* rutile tin(IV) oxide [#136], interstitial Au atom: hybrid DFT (HSE06) (remark: a lower state may be missing; a charge may not be stable; this method missed its lab check on levels) ZPL position for electron capture by a center of charge +3 1.49 eV, reorganisation energy λ for electron capture by a centre of charge +3 1.33 eV, avg. phonon energy (e⁻ capture at q = +3) 47 meV, Huang–Rhys factor S (lower bound, electron capture, q = +3) 28.2, classical energy barrier to non-radiative electron capture by the defect in charge state +3 0.01 eV
* hafnium zirconate [#65], Ti on the Zr site: DD-RSH-CAM (remark: this method missed its lab check on levels) zero-phonon energy for hole capture at a centre of charge -1 4.02 eV, relaxation energy for hole capture in charge state -1 1.31 eV, average phonon energy ⟨ħω⟩ for hole trapping at a defect of charge -1 76 meV, lower bound on the Huang–Rhys factor S for hole capture in charge state -1 17.3, classical energy barrier for hole capture by multiphonon emission at charge -1 1.39 eV, luminescence peak if a centre of charge -1 captures a hole radiatively 2.71 eV
* ferroelectric orthorhombic zirconium(IV) oxide, interstitial Ni atom: hybrid DFT (HSE06) (remark: a lower state may be missing; this method missed its lab check on levels) zero-phonon energy for hole capture at a centre of charge +1 2.87 eV, relaxation energy for hole capture in charge state +1 1.36 eV, average phonon energy ⟨ħω⟩ for hole trapping at a defect of charge +1 55 meV, lower bound on the Huang–Rhys factor S for hole capture in charge state +1 24.7, classical energy barrier for hole capture by multiphonon emission at charge +1 0.42 eV, luminescence peak if a centre of charge +1 captures a hole radiatively 1.51 eV
* HfSiO4 [I41/amd], Ru on Hf's site: DD-RSH-CAM zero-phonon energy for hole capture at a centre of charge -2 5.55 eV, relaxation energy for hole capture in charge state -2 0.89 eV, average phonon energy ⟨ħω⟩ for hole trapping at a defect of charge -2 88 meV, lower bound on the Huang–Rhys factor S for hole capture in charge state -2 10.2, classical energy barrier for hole capture by multiphonon emission at charge -2 6.08 eV, luminescence peak if a centre of charge -2 captures a hole radiatively 4.66 eV
* IGZO [#160], Cd on the Ga site: DD-RSH-CAM (remark: a lower state may be missing; this method missed its lab check on levels) ZPL position for electron capture by a center of charge 0 2.47 eV, reorganisation energy λ for electron capture by a centre of charge 0 1.15 eV, avg. phonon energy (e⁻ capture at q = 0) 45 meV, Huang–Rhys factor S (lower bound, electron capture, q = 0) 25.5, classical energy barrier to non-radiative electron capture by the defect in charge state 0 0.38 eV, Eem (radiative e⁻ capture, initial charge 0) 1.32 eV
* hafnium(IV) oxide [#29], Ti on the Hf site: DD-RSH-CAM (remark: this method missed its lab check on levels) zero-phonon energy for hole capture at a centre of charge -1 4.15 eV, relaxation energy for hole capture in charge state -1 1.15 eV, average phonon energy ⟨ħω⟩ for hole trapping at a defect of charge -1 70 meV, lower bound on the Huang–Rhys factor S for hole capture in charge state -1 16.4, classical energy barrier for hole capture by multiphonon emission at charge -1 1.96 eV, luminescence peak if a centre of charge -1 captures a hole radiatively 3.00 eV
* alpha-GeTe [R3m], Ti on Ge's site: r2SCAN+rVV10 with HSE06 band edges (remark: this method missed its lab check on levels) ZPL position for electron capture by a center of charge +1 0.38 eV, reorganisation energy λ for electron capture by a centre of charge +1 0.09 eV, emission FWHM at 300 K for electron capture in charge state +1 0.16 eV
* zinc-blende gallium monoarsenide [#216], interstitial Ru atom: r2SCAN with HSE06 band edges (remark: a lower state may be missing) ZPL position for electron capture by a center of charge +1 0.79 eV, reorganisation energy λ for electron capture by a centre of charge +1 0.18 eV, avg. phonon energy (e⁻ capture at q = +1) 21 meV, Huang–Rhys factor S (lower bound, electron capture, q = +1) 8.9, classical energy barrier to non-radiative electron capture by the defect in charge state +1 0.49 eV, emission FWHM at 300 K for electron capture in charge state +1 0.24 eV
* lead zirconate titanate 50/50 [#160], Cr on the Zr site: r2SCAN with HSE06 band edges (remark: a charge may not be stable; this method missed its lab check on levels) ZPL position for electron capture by a center of charge 0 2.52 eV, reorganisation energy λ for electron capture by a centre of charge 0 1.10 eV, avg. phonon energy (e⁻ capture at q = 0) 69 meV, classical energy barrier to non-radiative electron capture by the defect in charge state 0 0.46 eV, emission FWHM at 300 K for electron capture in charge state 0 0.69 eV
* wurtzite cadmium(II) selenide [#186], Ta on the Cd site: r2SCAN+rVV10 with HSE06 band edges (remark: an unsure finite-size correction) ZPL position for electron capture by a center of charge +3 0.92 eV, reorganisation energy λ for electron capture by a centre of charge +3 0.24 eV, avg. phonon energy (e⁻ capture at q = +3) 22 meV, Huang–Rhys factor S (lower bound, electron capture, q = +3) 11.0, classical energy barrier to non-radiative electron capture by the defect in charge state +3 0.47 eV, emission FWHM at 300 K for electron capture in charge state +3 0.27 eV
* 2H-molybdenum(IV) selenide, F on the Se site: DD-RSH-CAM (remark: this method missed its lab check on levels) ZPL position for electron capture by a center of charge +1 0.83 eV, reorganisation energy λ for electron capture by a centre of charge +1 0.34 eV, avg. phonon energy (e⁻ capture at q = +1) 14 meV, Huang–Rhys factor S (lower bound, electron capture, q = +1) 24.8, classical energy barrier to non-radiative electron capture by the defect in charge state +1 0.18 eV, Eem (radiative e⁻ capture, initial charge +1) 0.50 eV
* zinc-blende boron nitride, P on the N site: hybrid DFT (HSE06) ZPL position for electron capture by a center of charge +1 5.44 eV, reorganisation energy λ for electron capture by a centre of charge +1 0.60 eV, avg. phonon energy (e⁻ capture at q = +1) 140 meV, Huang–Rhys factor S (lower bound, electron capture, q = +1) 4.3, classical energy barrier to non-radiative electron capture by the defect in charge state +1 9.81 eV, Eem (radiative e⁻ capture, initial charge +1) 4.84 eV